When PbRu2S6 (P-31m) (external pressure of 4 GPa) is calculated with HSE, the V/N is 17.7 A^3/atom. We ran PBEsol+SOC on In2CuMnS4 (Amm2) and found that its mean density of states in a window of roughly ±0.2 eV centred on EF is 0.350 states/eV per atom, its largest local magnetic moment (spin contribution) is 3.791 Bohr magnetons and its maximum absolute site-resolved orbital moment m_orb is 0.025 Bohr magnetons. When ordered Ga0.2Al0.8P (I-4m2) is calculated with GGA-PBEsol (remark: doubtful), the electron effective mass m* is 0.33 m_0. We ran PET-OMat-S (machine-learned potential) on ZrRuCoGe (F-43m) and found that its isotropic aggregate VP is 5.065 km s⁻¹, its polycrystalline shear wave velocity is 2.109 km s⁻¹ and its Debye temperature (elastic) is 288.6 K. We ran GGA-PBEsol on In4Ga3N6Sb (R3m) and found that its mean density of states in a window of roughly ±0.4 eV centred on EF is 0.116 states/eV per atom. We ran WC on Co5Al4Ge (P4/mmm) and found that its mean density of states in a window of roughly ±0.2 eV centred on EF is 0.482 states/eV per atom, its electron spin polarization in an energy window around EF is 34.43 % and its largest local magnetic moment (spin contribution) is 0.549 Bohr magnetons. We ran PET-OMat-S (machine-learned potential) on Mg4ZrNbFe2Rh8 (I4/mmm) and found that its elastic constant C44 is 80.06 GPa, its Poisson's ratio (Hill) is 0.313, its isotropic aggregate VP is 5.443 km s⁻¹, its polycrystalline shear wave velocity is 2.839 km s⁻¹ and its Debye temperature (elastic) is 382.7 K. We ran r²SCAN on HfRuGa2 (Cmcm) and found that its V/N is 16.2 A^3/atom. When Bi2RuTiO6 (C2/m) (external pressure of 8 GPa) is calculated with r²SCAN, the distance from oxygen to the furthest atom in its first coordination sphere is 1.988 Å and the volume change is -5.348 %. We ran PET-OMAD-S (machine-learned potential) on YAu2Zn5 (Immm) and found that its lowest optical-branch frequency at the BZ center (negative for an imaginary mode) is 50.54 cm⁻¹. We ran LDA+U on Bi4Ti3O12 (I4/mmm) (external pressure of 5 GPa) and found that its theoretical lowest direct bandgap is 2.471 eV. We ran HSE on Sc4AsTeSe3 (P-1) (39% unlike-species pairs, P-1 ordering) and found that its mean density of states in a window of roughly ±0.4 eV centred on EF is 0.279 states/eV per atom. When ZrTeSe (P1) (67% unlike-species pairs, P1 ordering) is calculated with GGA-PBEsol, the formation energy from the elements is -1.06 eV per atom. We ran GGA-PBEsol on In5N2As3 (R3m) and found that its formation energy from the elements is 0.08 eV per atom. We ran GGA-PBEsol on Al4P2AsSb (P3m1) and found that its direction-averaged hole mass mh (harmonic mean) is 0.277 m_0, its Voigt–Reuss–Hill shear modulus is 36.89 GPa, its E_VRH is 94.51 GPa, its elastic constant C11 is 126.4 GPa and its elastic constant C12 is 48.97 GPa. We ran GGA-PBEsol on CdLaAu2Zn2 (P-3m1) (remark: doubtful: it relaxed to a cell whose proportions differ from the given one's by over 8%) and found that its mean density of states in a window of roughly ±0.2 eV centred on EF is 0.541 states/eV per atom, its Voigt–Reuss–Hill shear modulus is 25.94 GPa, its E_VRH is 71.13 GPa, its elastic constant C11 is 154.7 GPa, its elastic constant C12 is 82.82 GPa and its elastic constant C13 is 68.76 GPa. We ran GGA-PBEsol on PdCo3GeSi3 (R3) (at 20 GPa) and found that its reflectivity R(λ = 589 nm) is 46.95 %, its index of refraction n for 589 nm light is 3.905, its extinction coefficient at 589 nm is 2.320, its index of refraction n for 193 nm light is 2.397 and its extinction coefficient at 193 nm is 2.623. When Pb4SnSe2Te3 (R3m) is calculated with revTPSS, the electron effective mass m* is 0.13 m_0. When Sc4Ru3Pd (Cmmm) is calculated with AM05 (remark: doubtful: it includes the strain energy of another functional's geometry), the formation energy from the elements is -0.60 eV per atom. When CI4 (I-42m) (uniaxial strain ε = -0.8% along [110]) is calculated with B3LYP, the theoretical E_gap is 2.40 eV. We ran OFR2 on Y4RuNi3 (I4/mmm) (50% unlike-species pairs, I4/mmm ordering) (remark: doubtful: it includes the strain energy of another functional's geometry) and found that its relative energy vs. P4/mmm ordering is 7.896 meV/atom. When Ni4In5 (I4/mmm) is calculated with MACE-MPA-0 (machine-learned potential), the formation energy from the elements is 0.21 eV per atom. We ran PBEsol+DMFT on WRhCoCu (F-43m) and found that its largest long-lived d-shell local moment in the paramagnetic state is 0.511 Bohr magnetons, its instantaneous d-shell moment (maximum over sites) is 1.531 Bohr magnetons and its quasiparticle mass enhancement is 1.479. We ran rVV10 on C4Cl6Ge2O4Ru (P21/c) (remark: doubtful) and found that its electron effective mass m* is 4.16 m_0.